* Cu4Si in I4/m: HISS calculated band gap 0.0 eV